First-principles data

Compound, Case, Functional, Remark, Frequency of the highest harmonic H mode [cm⁻¹], net Bader charge of H [e]
amorphous indium gallium zinc oxide (In:Ga:Zn = 2:1:2 in atomic ratio) with interstitial hydrogen, "In–H–In bridge in charge state -1, bonds of 1.83 and 2.22 Å, min. H···O separation 2.49 Å", r2SCAN, a learned potential made the glass; this method's wavenumbers just missed their lab check, 1446, -0.45
H interstitial in an amorphous In-Ga mixed oxide (In:Ga = 1:1 by moles of metal), "Ga–H–In bridge in charge state -1, Ga–H 1.55 Å, H–In 1.92 Å, min. H···O separation 2.26 Å", r2SCAN, a learned potential made the glass; this method's wavenumbers just missed their lab check, 2116, -0.43
H interstitial in an amorphous In-Ga mixed oxide (In:Ga = 2:1 by moles of metal), "In–H–In bridge in charge state -1, bonds of 1.83 and 1.98 Å, min. H···O separation 2.42 Å", r2SCAN, a learned potential made the glass; this method's wavenumbers just missed their lab check, 1472, -0.42
H interstitial in an amorphous Ga-Zn mixed oxide (Ga:Zn = 5:1 by moles of metal), "charge state -1, H–Ga bond lengths 1.68, 1.99 and 2.18 Å, nearest H–O distance 2.34 Å", r2SCAN, a learned potential made the glass; this method's wavenumbers just missed their lab check, 1485, -0.51
one H substituting for O in amorphous InGaZnO₄, "Ga–H–Zn bridge in charge state +1, Ga–H 1.61 Å, H–Zn 1.77 Å, min. H···O separation 2.62 Å", r2SCAN, a learned potential made the glass; this method's wavenumbers just missed their lab check, 1803, -0.45
an O vacancy holding one H in amorphous In-Ga-Zn oxide (In:Ga:Zn = 3:2:1), "charge -1, with H bonded to Ga at 1.59 Å, Ga at 1.96 Å, and 2.49 Å from the nearest O", r2SCAN, a learned potential made the glass; this method's wavenumbers just missed their lab check, 1736, -0.48
amorphous indium gallium zinc oxide (In:Ga:Zn = 4:1:1 in atomic ratio) with interstitial hydrogen, "total charge -1, r(H–Zn) = 1.74 Å, r(H–In) = 2.32 and 2.37 Å, r_min(H···O) = 2.50 Å", r2SCAN, a learned potential made the glass; this method's wavenumbers just missed their lab check, 1223, -0.51
"hydrogen-occupied oxygen vacancy (one H) in a-In-Ga-Zn-O, metal atomic ratio In:Ga:Zn = 1:4:1", "Ga–H–Ga bridge in charge state +1, bonds of 1.74 and 1.76 Å, min. H···O separation 2.68 Å", r2SCAN, a learned potential made the glass; this method's wavenumbers just missed their lab check, 1439, -0.48
one H substituting for O in amorphous Ga₂O₃, "charge +1, H coordinated to Ga at 1.56 Å, nearest-neighbour O of H at 2.75 Å", r2SCAN, a learned potential made the glass; this method's wavenumbers just missed their lab check, 1862, -0.41
H interstitial in an amorphous Ga-Zn mixed oxide (Ga:Zn = 1:1 by moles of metal), "Ga–H–Zn bridge in charge state -1, Ga–H 1.55 Å, H–Zn 2.11 Å, min. H···O separation 2.31 Å", r2SCAN, a learned potential made the glass; this method's wavenumbers just missed their lab check, 1990, -0.41
one H substituting for O in amorphous In₂O₃, "In–H–In bridge in charge state +1, bonds of 1.98 and 2.18 Å, min. H···O separation 2.75 Å", r2SCAN, a learned potential made the glass; this method's wavenumbers just missed their lab check, 1071, -0.51
amorphous indium gallium zinc oxide (In:Ga:Zn = 1:3:6 in atomic ratio) with interstitial hydrogen, "Zn–H–Zn bridge in charge state -1, bonds of 1.64 and 1.69 Å, min. H···O separation 2.43 Å", r2SCAN, a learned potential made the glass; this method's wavenumbers just missed their lab check, 1657, -0.46
amorphous indium gallium zinc oxide (In:Ga:Zn = 2:1:1 in atomic ratio) with interstitial hydrogen, "Zn–H–Zn bridge in charge state -1, bonds of 1.68 and 1.69 Å, min. H···O separation 2.56 Å", r2SCAN, a learned potential made the glass; this method's wavenumbers just missed their lab check, 1672, -0.46
amorphous indium gallium zinc oxide (In:Ga:Zn = 2:2:1 in atomic ratio) with interstitial hydrogen, "In–H–In bridge in charge state -1, bonds of 1.92 and 1.98 Å, min. H···O separation 2.46 Å", r2SCAN, a learned potential made the glass; this method's wavenumbers just missed their lab check, 1186, -0.44
H interstitial in an amorphous In-W mixed oxide (In:W = 14:1 by moles of metal), "charge -1, H coordinated to In at 1.72 Å, nearest-neighbour O of H at 2.22 Å", r2SCAN, a learned potential made the glass; this method's wavenumbers just missed their lab check, 1774, -0.36
single H trapped at an O vacancy in amorphous In–Zn–O with an In:Zn cation ratio of 1:3, "Zn–H–Zn bridge in charge state -1, bonds of 1.67 and 1.74 Å, min. H···O separation 2.51 Å", r2SCAN, a learned potential made the glass; this method's wavenumbers just missed their lab check, 1473, -0.46
"hydrogen-occupied oxygen vacancy (one H) in a-In-Ga-Zn-O, metal atomic ratio In:Ga:Zn = 5:1:6", "In–H–In bridge in charge state -1, bonds of 1.81 and 2.19 Å, min. H···O separation 2.65 Å", r2SCAN, a learned potential made the glass; this method's wavenumbers just missed their lab check, 1508, -0.42
an O vacancy holding one H in amorphous In-Zn oxide (In:Zn = 5:1), "charge -1, with H bonded to In at 1.77 Å, In at 1.97 Å, and 2.61 Å from the nearest O", r2SCAN, a learned potential made the glass; this method's wavenumbers just missed their lab check, 1731, -0.42
"hydrogen-occupied oxygen vacancy (one H) in a-In-Ga-Zn-O, metal atomic ratio In:Ga:Zn = 2:3:1", "charge -1, H coordinated to Ga at 1.58 Å, nearest-neighbour O of H at 2.50 Å", r2SCAN, a learned potential made the glass; this method's wavenumbers just missed their lab check, 1844, -0.44
an O vacancy holding one H in amorphous In-Ga-Zn oxide (In:Ga:Zn = 10:1:1), "charge -1, with H bonded to Ga at 1.59 Å, and 2.79 Å from the nearest O", r2SCAN, a learned potential made the glass; this method's wavenumbers just missed their lab check, 1753, -0.45
single H trapped at an O vacancy in amorphous In–Ga–O with an In:Ga cation ratio of 1:2, "charge -1, H coordinated to Ga at 1.55 Å, nearest-neighbour O of H at 2.43 Å", r2SCAN, a learned potential made the glass; this method's wavenumbers just missed their lab check, 1951, -0.43
amorphous indium gallium zinc oxide (In:Ga:Zn = 5:1:3 in atomic ratio) with interstitial hydrogen, "charge state -1, H–In bond lengths 1.81, 2.29 and 2.42 Å, nearest H–O distance 2.44 Å", r2SCAN, a learned potential made the glass; this method's wavenumbers just missed their lab check, 1562, -0.47
interstitial H in amorphous In-Ga-Zn oxide (In:Ga:Zn = 3:1:2), "charge -1, with H bonded to Zn at 1.68 Å, In at 1.92 Å, and 2.49 Å from the nearest O", r2SCAN, a learned potential made the glass; this method's wavenumbers just missed their lab check, 1620, -0.48
amorphous indium gallium zinc oxide (In:Ga:Zn = 1:1:2 in atomic ratio) with interstitial hydrogen, "In–H–In bridge in charge state -1, bonds of 1.78 and 1.94 Å, min. H···O separation 2.41 Å", r2SCAN, a learned potential made the glass; this method's wavenumbers just missed their lab check, 1812, -0.44
H interstitial in an amorphous In-Zn mixed oxide (In:Zn = 1:5 by moles of metal), "charge state -1, H–Zn bond lengths 1.65, 1.72 and 2.11 Å, nearest H–O distance 2.50 Å", r2SCAN, a learned potential made the glass; this method's wavenumbers just missed their lab check, 1668, -0.47
amorphous indium gallium zinc oxide (In:Ga:Zn = 1:3:2 in atomic ratio) with interstitial hydrogen, "Zn–H–In bridge in charge state -1, Zn–H 1.60 Å, H–In 1.90 Å, min. H···O separation 2.43 Å", r2SCAN, a learned potential made the glass; this method's wavenumbers just missed their lab check, 1768, -0.43
"hydrogen-occupied oxygen vacancy (one H) in a-In-Ga-Zn-O, metal atomic ratio In:Ga:Zn = 1:1:4", "defect charge +1, H lying 2.73 Å from the closest O and bound to Zn at 1.69 and 1.77 Å and to In at 2.34 Å", r2SCAN, a learned potential made the glass; this method's wavenumbers just missed their lab check, 1373, -0.47
an O vacancy holding one H in amorphous In-Ga-Zn oxide (In:Ga:Zn = 1:2:1), "charge +1, with H bonded to Ga at 1.61 Å, and 2.64 Å from the nearest O", r2SCAN, a learned potential made the glass; this method's wavenumbers just missed their lab check, 1652, -0.47
H interstitial in an amorphous In-Zn mixed oxide (In:Zn = 2:1 by moles of metal), "charge -1, with H bonded to Zn at 1.97 Å, In at 1.98 Å, Zn at 2.03 Å, and 2.47 Å from the nearest O", r2SCAN, a learned potential made the glass; this method's wavenumbers just missed their lab check, 1154, -0.49
interstitial H in amorphous Ga-Zn oxide (Ga:Zn = 1:2), "charge -1, with H bonded to Zn at 1.64 Å, Zn at 1.79 Å, and 2.46 Å from the nearest O", r2SCAN, a learned potential made the glass; this method's wavenumbers just missed their lab check, 1552, -0.45
single H trapped at an O vacancy in amorphous In–Zn–O with an In:Zn cation ratio of 1:2, "Zn–H–Zn bridge in charge state -1, bonds of 1.61 and 1.87 Å, min. H···O separation 2.53 Å", r2SCAN, a learned potential made the glass; this method's wavenumbers just missed their lab check, 1572, -0.44
H interstitial in an amorphous Ga-Zn mixed oxide (Ga:Zn = 2:1 by moles of metal), "Zn–H–Zn bridge in charge state -1, bonds of 1.65 and 1.75 Å, min. H···O separation 2.64 Å", r2SCAN, a learned potential made the glass; this method's wavenumbers just missed their lab check, 1620, -0.45